am-SiO2 with a surface concentration of 4.1 Si-CH3 moieties per nm², C atom (in a molecule with no bond to the surface; bonded to H and 2 C) of intact adsorbed hexafluoroacetylacetone (enol), coverage = 0.69/nm2 by HSE06 ΔSCF on r2SCAN+rVV10 geometries (remark: not checked against measurements; one small patch, and a learned potential made the glass; at best metastable, as a reacted form is lower) → core-level C 1s binding-energy shift (relative to C bonded to H and 2 C in gaseous Hhfac) -1.30 eV
bare (0001)-oriented ruthenium surface, C atom (in C2H5; bonded to 2 H and C, and to 2 Ru of the surface) of reacted EtI (split into C2H5 (on Ru) and I (on Ru)), coverage = 0.99/nm2 by RPBE ΔSCF on r2SCAN+rVV10 geometries (remark: not checked against measurements; other products may be lower) → core-level C 1s binding-energy shift (relative to C bonded to 2 H, C and I in gaseous EtI, after adding the adsorbate-free surface's work function) -2.62 eV